Calculated properties

crystal & case & functional & remark & segregation energy from a substitutional site in bulk Ru (negative if bound) (most stable site) [eV] \\
\hline
S in hcp Ru at the symmetric tilt grain boundary with boundary plane (11-24) and rotation axis [1-100] & 1 solute atom per 0.65 nm² & RPBE & the same calculation in r2SCAN missed its lab check & -2.22 \\